Q: What does DFT (r2SCAN) give for Ti$_{4}$MoFe$_{3}$ (P4/mmm)?
A: The nearest neighbours (Ti–Fe) is 2.56 Å and the nearest neighbours (Ti–Mo) is 2.70 Å.

Task: estimate the r2SCAN+rVV10 result for Ba$_{2}$SrAl$_{2}$As$_{4}$ (C2/m).
Answer: nearest neighbours (Al–As) 2.40 Å, nearest neighbours (Sr–As) 3.08 Å and nearest neighbours (Ba–As) 3.29 Å

Task: estimate the r2SCAN+rVV10 result for LiAcI$_{4}$ (C2/m).
Answer: nearest neighbours (Li–I) 3.08 Å and nearest neighbours (Ac–I) 3.21 Å

Q: What does DFT (r2SCAN) give for Li$_{2}$MoO$_{3}$(TeO$_{3}$) (P2$_{1}$/c)?
A: The nearest neighbours (Mo–O) is 1.74 Å, the nearest neighbours (Te–O) is 1.87 Å and the nearest neighbours (Li–O) is 1.93 Å.

Task: estimate the r2SCAN+rVV10 result for C$_{10}$H$_{10}$Li$_{2}$O$_{8}$S$_{2}$ (P2$_{1}$/c).
Answer: nearest neighbours (H–O) 0.97 Å, nearest neighbours (H–C) 1.08 Å, nearest neighbours (C–C) 1.37 Å, nearest neighbours (O–S) 1.45 Å and nearest neighbours (Li–O) 1.88 Å

Q: What does DFT (r2SCAN) give for Ag$_{5}$Au$_{6}$Ga (Immm)?
A: The nearest neighbours (Au–Ga) is 2.77 Å, the nearest neighbours (Ag–Au) is 2.84 Å and the nearest neighbours (Ag–Ag) is 2.89 Å.

Q: What does DFT (r2SCAN) give for AcAg5S4 (P-1)?
A: The nearest neighbours (Ag–S) is 2.37 Å and the nearest neighbours (Ac–S) is 2.95 Å.

Task: estimate the DFT (r2SCAN) result for CaSc$_{2}$Ga$_{4}$ (Immm).
Answer: nearest neighbours (Ga–Ga) 2.51 Å, nearest neighbours (Sc–Ga) 2.82 Å and nearest neighbours (Ca–Ga) 3.13 Å

Q: What does DFT (r2SCAN) give for YGaSn$_{2}$ (P4/mmm)?
A: The nearest neighbours (Sn–Sn) is 3.18 Å and the nearest neighbours (Y–Ga) is 3.18 Å.

Q: What does DFT (r2SCAN) give for Nd$_{5}$Co$_{19}$B$_{6}$ (P6/mmm)?
A: The nearest neighbours (Co–B) is 2.06 Å, the nearest neighbours (Co–Co) is 2.44 Å and the nearest neighbours (Nd–Co) is 2.92 Å.

Task: estimate the DFT (r2SCAN) result for Y6C2ON2 (C2/m).
Answer: nearest neighbours (Y–O) 2.35 Å, nearest neighbours (Y–C) 2.40 Å and nearest neighbours (Y–N) 2.43 Å

Task: estimate the DFT (r2SCAN) result for TaCoAl (P$\bar{6}$2m).
Answer: nearest neighbours (Co–Al) 2.41 Å and nearest neighbours (Ta–Co) 2.63 Å

Q: What does DFT (r2SCAN) give for La$_{3}$YIn$_{12}$ (P4/mmm)?
A: The nearest neighbours (In–In) is 3.27 Å, the nearest neighbours (Y–In) is 3.27 Å and the nearest neighbours (La–In) is 3.35 Å.

Task: estimate the r2SCAN+U result for Mg30FeSnO32 (P4/mmm, #123).
Answer: nearest neighbours (Fe–O) 1.96 Å, nearest neighbours (Mg–O) 1.96 Å and nearest neighbours (Sn–O) 2.29 Å

Q: What does DFT (r2SCAN) give for ZrMoZn$_{4}$ (F$\bar{4}$3m)?
A: The nearest neighbours (Zn–Zn) is 2.50 Å, the nearest neighbours (Mo–Zn) is 2.94 Å and the nearest neighbours (Zr–Zn) is 2.95 Å.

Task: estimate the r2SCAN+rVV10 result for (H3O)Nd(SO4)2 (P21/c).
Answer: nearest neighbours (H–O) 0.99 Å, nearest neighbours (S–O) 1.44 Å and nearest neighbours (Nd–O) 2.41 Å

Q: What does DFT (r2SCAN) give for InSb$_{4}$F$_{13}$ (I$\bar{4}$)?
A: The nearest neighbours (Sb–F) is 1.95 Å and the nearest neighbours (In–F) is 2.74 Å.

Task: estimate the DFT (r2SCAN) result for AcPdPtO$_{6}$ (P$\bar{3}$1c).
Answer: nearest neighbours (Pt–O) 1.98 Å, nearest neighbours (Pd–O) 1.99 Å and nearest neighbours (Ac–O) 2.50 Å

Q: What does r2SCAN+rVV10 give for Rb$_{3}$LaTm$_{2}$S$_{6}$ (C2/m)?
A: The nearest neighbours (Tm–S) is 2.73 Å, the nearest neighbours (La–S) is 2.88 Å and the nearest neighbours (Rb–S) is 3.24 Å.

Q: What does DFT (r2SCAN) give for LaFe$_{4}$B (P6/mmm)?
A: The nearest neighbours (Fe–B) is 2.14 Å, the nearest neighbours (Fe–Fe) is 2.54 Å, the nearest neighbours (La–B) is 3.02 Å and the nearest neighbours (La–Fe) is 3.02 Å.

Q: What does DFT (r2SCAN) give for Pt$_{4}$Cu$_{3}$Sn (I4/mmm)?
A: The nearest neighbours (Pt–Cu) is 2.62 Å and the nearest neighbours (Pt–Sn) is 2.74 Å.

Task: estimate the DFT (r2SCAN) result for AmCu$_{2}$ (P6/mmm).
Answer: nearest neighbours (Cu–Cu) 2.43 Å and nearest neighbours (Am–Cu) 3.08 Å

Q: What does DFT (r2SCAN) give for CuTi2O2(PO4)2 (P21/c)?
A: The nearest neighbours (P–O) is 1.53 Å, the nearest neighbours (Ti–O) is 1.75 Å and the nearest neighbours (Cu–O) is 1.95 Å.

Q: What does r2SCAN+rVV10 give for PtTe$_{2}$F (C2/m)?
A: The nearest neighbours (Te–F) is 2.05 Å and the nearest neighbours (Pt–Te) is 2.66 Å.